Computed values

r2SCAN predicts that W_As⁰ (next to 1 Mo and 3 W) in TaW2MoAs6 (Cm) (30-atom cell) has a mean density of states in a window of roughly ±0.4 eV centred on E_F of 0.410 states/eV per atom.
PBEsol gives In_Sb in PdPt2Sb2 (R-3m) (1 in 14) a mean density of states in a window of roughly ±0.4 eV centred on E_F of 0.405 states/eV per atom.
rMS-RPBEl predicts that Hf6In2N (Fm-3m) has a mean density of states in a window of roughly ±0.4 eV centred on E_F of 0.774 states/eV per atom.
PBEsol predicts that Ga_Al (next to 3 Al, 2 Ni and 3 Pt) in PtNi3Cu2Al4 (P3m1) (1 in 16) has a mean density of states in a window of roughly ±0.4 eV centred on E_F of 0.487 states/eV per atom.
r2SCAN gives AsTe (Fm-3m) a mean density of states in a window of roughly ±0.4 eV centred on E_F of 0.497 states/eV per atom.
r2SCAN gives Zn7Al (P-6m2) a mean density of states in a window of roughly ±0.4 eV centred on E_F of 0.216 states/eV per atom.
r2SCAN-L predicts that SrPb3V2O8 (Amm2) has a mean density of states in a window of roughly ±0.4 eV centred on E_F of 0.262 states/eV per atom, a spin polarization ratio near the Fermi energy of 92.89 % and a maximum local spin moment of 1.034 μ_B.
r2SCAN gives a neutral N interstitial in SrMg8Zn4 (I4/mmm) (52-atom cell) a mean density of states in a window of roughly ±0.4 eV centred on E_F of 0.368 states/eV per atom.
r2SCAN+D3(BJ) predicts that a neutral Pt vacancy (site 1 of 2) in HfPt4Se10 (P-3m1) (45-atom cell) has a mean density of states in a window of roughly ±0.4 eV centred on E_F of 0.187 states/eV per atom.
SOGGA predicts that Mg3RuPd2Ge3 (P-62m) has a mean density of states in a window of roughly ±0.4 eV centred on E_F of 0.427 states/eV per atom.
r2SCAN+SOC predicts that V_Pt⁰ in RhPtCu2 (P4/mmm) (32-atom cell) has a mean density of states in a window of roughly ±0.4 eV centred on E_F of 1.237 states/eV per atom.
r2SCAN+D3(BJ) gives Sb substituting for Si in YCuSi (Pmmm) (1 in 8) a mean density of states in a window of roughly ±0.4 eV centred on E_F of 0.438 states/eV per atom.